{"compound": "ScAlO3 (scandium aluminate)", "space_group": "R-3, no. 148", "system": "ordered, space group R3, 64% unlike pairs", "method": "HSEsol", "remark": "doubtful: it includes the strain energy of another functional's geometry", "energy difference ΔE with respect to the R3c ordered configuration [meV/atom]": 20.46}
{"compound": "LiTaO3 (lithium tantalate)", "space_group": "R3, no. 146", "system": "ordered, space group R3, 71% unlike pairs", "method": "MACE-MPA-0 (machine-learned potential)", "energy difference ΔE with respect to the R3c ordered configuration [meV/atom]": 69.79}